- bulk Si + 3 O − 1 Si (config. 640529): r2SCAN ΔE vs. initial structure -0.49 eV